ZrS2, 2D sheet, in-plane uniaxial ε = +4.8%, ⊥ shortest lattice translation by r²SCAN → lowest zone-center optical phonon frequency (negative if imaginary) 133.2 cm⁻¹